First-principles data

| Formula | Case | Theory | Remark | Thermochemical reaction threshold ΔE(0 K) [eV] |
|---|---|---|---|---|
| dissociative electron attachment to gas-phase ZnI2 yielding I⁻ and ZnI | - | B2GP-PLYP-D3(BJ)//ωB97X-D3(BJ) | not checked against measurements | 0.24 |
| gas-phase dissociative attachment (e + CF2CFCF2 → CF2⁻ + C2F3) | parent molecule: pentafluoroallyl radical | B2GP-PLYP-D3(BJ)//ωB97X-D3(BJ) | not checked against measurements | 3.05 |
| gas-phase ion-pair formation e⁻ + BH(NMe2)2 → BH(NMe2)⁺ + NMe2⁻ + e⁻ | - | B2GP-PLYP-D3(BJ)//ωB97X-D3(BJ) | not checked against measurements | 10.60 |
| gas-phase dissociative ionization e⁻ + Co(allyl)(CO) → Co(allyl)⁺ + CO + 2 e⁻ | - | ωB97M-V//ωB97X-D3(BJ) | not checked against measurements; spin-contaminated | 8.28 |